Formula	Space group	Case	Method	Remark	Voronoi spin population of the atom [electrons]
HfO2	Pca21	Al on Hf's site next to Y on Hf's site, charge -1, spin 1/2, about C1 symmetry, nucleus: Hf with 7 O at 2.06 to 2.22 Å, 3.58 Å from the atom with the most spin	PBEsol on HSE06 geometries	this charge is never the stable one; the electron may be partly the host's own	-0.001